Computed values

tetragonal calcium nickel zinc arsenide Ca2Ni4ZnAs3 [P-4m2] by DFT-r2SCAN => mean Bader charge (Ca) 1.40 e, mean Bader charge (Ni) -0.20 e, mean Bader charge (Zn) 0.14 e, mean Bader charge (As) -0.71 e